First-principles data

FeIr6Au (space group P4/mmm, no. 123) / MACE-MPA-0 (machine-learned potential) / atomic volume 15 Å³ per atom